Simulation summary

At the SevenNet-0 (machine-learned potential) level, Mg4As2BrCl (P2/m) shows an enthalpy of mixing ΔH_mix from the R3̄m end members Mg₂AsBr and Mg₂AsCl of -10.50 meV/atom.